DFT results

Calculations on polar orthorhombic (Pca21) HfO2 with Ag on 6.25% of the cation sites and compensating vacancies on 4.69% of the O sites (stress-free, one quasi-random Hf30Ag2O61 cell, single domain, axis 1 the long one and 3 along the polarization as counted from fluorite) with r2SCAN+rVV10 (remark: not checked against measurements; uncertain, as one strain is very soft) yield a piezoelectric constant d33 of -1.8 pm/V, a piezoelectric constant d31 of 5.8 pm/V, a piezoelectric constant d32 of -5.6 pm/V, a piezoelectric constant d15 of 8.8 pm/V and a piezoelectric constant d24 of 14.3 pm/V. Calculations on polar Pca2₁ Hf0.5Zr0.5O2 with cation-site fractions of 6.25% Al and 6.25% P (zero external stress, one Hf14Zr14Al2P2O64 SQS supercell, one domain, index 1 for the long axis and 3 for the polar axis, pointing along P relative to fluorite) with LDA (remark: not checked against measurements; uncertain, as one strain is very soft; functionals disagree widely) yield a piezoelectric constant d33 of -1.1 pm/V. Calculations on polar Pca2₁ Hf0.5Zr0.5O2 with cation-site fractions of 6.25% Si and 6.25% Ce (zero external stress, one Hf14Zr14Si2Ce2O64 SQS supercell, one domain, index 1 for the long axis and 3 for the polar axis, pointing along P relative to fluorite) with LDA (remark: not checked against measurements) yield a piezoelectric constant d33 of -5.2 pm/V, a piezoelectric constant d31 of 0.9 pm/V, a piezoelectric constant d32 of -4.1 pm/V, a piezoelectric constant d15 of -0.7 pm/V, a piezoelectric constant d24 of 13.2 pm/V and a piezoelectric constant d33,f of a clamped film (along c) of -6.33 pm/V. Calculations on polar orthorhombic (space group No. 29) ZrO2 with Sr on 3.12% of cation sites, compensating V_O on 1.56% and uncompensated V_O on 3.12% of O sites (zero external stress, one Zr31SrO61 SQS supercell, one domain, index 1 for the long axis and 3 for the polar axis, pointing along P relative to fluorite) with r²SCAN (remark: not checked against measurements) yield a piezoelectric constant d33 of -2.9 pm/V, a piezoelectric constant d31 of -2.0 pm/V, a piezoelectric constant d32 of -3.1 pm/V, a piezoelectric constant d15 of -2.9 pm/V, a piezoelectric constant d24 of 8.4 pm/V and a piezoelectric constant d33,f of a clamped film (along c) of -4.59 pm/V. With HSE06, we obtain for cation–anion codoped Pca2₁ ZrO2 (Y on 3.12% of cation sites, Cl on 1.56% of anion sites) (zero external stress, one Zr31YO63Cl SQS supercell, one domain, index 1 for the long axis and 3 for the polar axis, pointing along P relative to fluorite) (remark: not checked against measurements) a piezoelectric constant d33 of -2.0 pm/V, a piezoelectric constant d31 of -4.8 pm/V, a piezoelectric constant d32 of -2.6 pm/V, a piezoelectric constant d15 of -4.7 pm/V, a piezoelectric constant d24 of 6.8 pm/V and a piezoelectric constant d33,f of a clamped film (along c) of -3.98 pm/V. Calculations on Na and Al co-doped wurtzite ZnO (25% and 25% of cation sites, respectively) (stress-free, Zn24Na12Al12O48 SQS supercell, one configuration, monodomain) with PBEsol (remark: the same calculation in r2SCAN+rVV10 missed its lab check) yield a piezoelectric constant d33 of 15.5 pm/V, a piezoelectric constant d31 of -6.9 pm/V, a piezoelectric constant d15 of -10.5 pm/V and a piezoelectric constant d33,f of a clamped film (along c) of 8.42 pm/V. With HSE06, we obtain for the polar Pca2₁ phase of ZrO2 doped with C on 1.56% of anion sites and compensated by vacancies on 1.56% of O sites (zero stress, Zr32CO62 supercell, single domain, axis 1 ∥ long axis, axis 3 ∥ P (fluorite reference)) (remark: not checked against measurements) a piezoelectric constant d33 of -0.7 pm/V, a piezoelectric constant d31 of -3.5 pm/V, a piezoelectric constant d32 of -2.2 pm/V, a piezoelectric constant d15 of -2.6 pm/V, a piezoelectric constant d24 of 9.7 pm/V and a piezoelectric constant d33,f of a clamped film (along c) of -2.27 pm/V. With LDA, we obtain for polar Pca2₁ HfO2 with cation-site fractions of 3.12% Ba and 3.12% W (zero external stress, one Hf30BaWO64 SQS supercell, one domain, index 1 for the long axis and 3 for the polar axis, pointing along P relative to fluorite) (remark: not checked against measurements) a piezoelectric constant d33 of -3.2 pm/V, a piezoelectric constant d31 of -3.2 pm/V, a piezoelectric constant d32 of -1.1 pm/V, a piezoelectric constant d15 of -1.9 pm/V, a piezoelectric constant d24 of 8.7 pm/V and a piezoelectric constant d33,f of a clamped film (along c) of -4.71 pm/V. With HSE06, we obtain for polar orthorhombic (Pca21) HfO2 with Se on 1.56% of the anion sites (zero stress, Hf32O63Se supercell, single domain, axis 1 ∥ long axis, axis 3 ∥ P (fluorite reference)) (remark: not checked against measurements) a piezoelectric constant d33 of -2.0 pm/V, a piezoelectric constant d31 of -4.1 pm/V, a piezoelectric constant d32 of -1.6 pm/V, a piezoelectric constant d15 of -3.8 pm/V, a piezoelectric constant d24 of 6.1 pm/V and a piezoelectric constant d33,f of a clamped film (along c) of -3.54 pm/V. Calculations on polar orthorhombic (Pca21) Hf0.5Zr0.5O2 with Y on 9.38% of the cation sites and V on 9.38% of the cation sites (stress-free, one quasi-random Hf13Zr13Y3V3O64 cell, single domain, axis 1 the long one and 3 along the polarization as counted from fluorite) with PBEsol (remark: not checked against measurements; the polar phase is strongly distorted; uncertain, as one strain is very soft; functionals disagree widely) yield a piezoelectric constant d33 of -14.4 pm/V. With LDA, we obtain for Ca and Sn co-doped wurtzite GaN (4.17% and 4.17% of cation sites, respectively) (stress-free, Ga44Ca2Sn2N48 SQS supercell, one configuration, monodomain) (remark: the same calculation in r2SCAN+rVV10 missed its lab check) a piezoelectric constant d33 of 3.5 pm/V, a piezoelectric constant d31 of -1.8 pm/V, a piezoelectric constant d15 of -3.9 pm/V and a piezoelectric constant d33,f of a clamped film (along c) of 2.48 pm/V. Calculations on polar o-Hf0.25Zr0.75O2 with 6.25% of the cations replaced by La and 1.56% of the O sites left vacant as compensation (zero external stress, one Zr23Hf7La2O63 SQS supercell, one domain, index 1 for the long axis and 3 for the polar axis, pointing along P relative to fluorite) with PBEsol (remark: not checked against measurements) yield a piezoelectric constant d33 of -2.7 pm/V, a piezoelectric constant d31 of -2.3 pm/V, a piezoelectric constant d32 of -3.2 pm/V, a piezoelectric constant d15 of -3.9 pm/V, a piezoelectric constant d24 of 8.6 pm/V and a piezoelectric constant d33,f of a clamped film (along c) of -4.56 pm/V.